Simulation summary

Compound, System, Functional, Remark, Elastic momentum-transfer cross section Q_m at 100 eV [Å²], Elastic momentum-transfer cross section Q_m at 300 eV [Å²], Elastic momentum-transfer cross section Q_m at 1000 eV [Å²], Elastic momentum-transfer cross section Q_m at 3000 eV [Å²]
an isolated pair of neutral B and O atoms, "lowest electronic state found, classical scattering by the repulsive part of the potential, by centre-of-mass energy", scalar-relativistic CCSD(T), not checked against measurements, 1.14, 0.564, 0.195, 0.0629
isolated neutral Ag–Ba diatomic system, "CM-frame energies, classical scattering off the repulsive wall of the lowest electronic state found", scalar-relativistic ωB97M-V, not checked against measurements, 5.43, 3.56, 2.05, 1.11